Calculated properties

1. Ge2Mg2Pb4S7Se [Fmm2, no. 42]: LMBJ effective mass of electrons 0.24 mₑ
2. B3O15P3PbSr2 [C2, no. 5]: r2SCAN (remark: doubtful) effective mass of electrons 2.16 mₑ
3. S6SeTeW4 [Pm, no. 6]: r²SCAN+D3(BJ) effective mass of electrons 0.41 mₑ
4. hieratite (F6K2Si): r2SCAN effective mass of electrons 0.56 mₑ
5. S7SeSn3Zr [Pm, no. 6], two-dimensional structure, 1 monolayer: HSE06+D3 effective mass of electrons 0.34 mₑ
6. Sc2TiO5 [Cmcm]: r2SCAN effective mass of electrons 3.32 mₑ
7. Rb3Se3TaTe [Cmc21, no. 36]: mTASK effective mass of electrons 1.71 mₑ
8. ClSbSe [P21/m, no. 11]: EV93 effective mass of electrons 0.37 mₑ
9. SrTiF6 [R-3m]: SOGGA effective mass of electrons 4.46 mₑ
10. HfZrS3Se [C2/m], sheet, 2 layers: r²SCAN+D3(BJ) (remark: doubtful) effective mass of electrons 0.41 mₑ
11. As7BiSe12 [Pm, no. 6]: r2SCAN effective mass of electrons 0.30 mₑ
12. BaTa2O6 [P-31m]: r2SCAN (remark: doubtful) effective mass of electrons 2.24 mₑ